Computed values

r²SCAN run on Sm3InS6 in Pnnm (remark: 4f levels left out) finished: band gap pressure coefficient = -27.1 meV/GPa, calculated band gap volume deformation potential = 2.26 eV, calculated dE_g^dir/d ln V = 2.26 eV, bulk modulus = 83.4 GPa